DFT results

crystal	symmetry	case	method	formation energy [eV]
CuBeGaSe3	Cc, #9	neutral Cu vacancy (V_Cu), Cu-rich	r²SCAN	0.36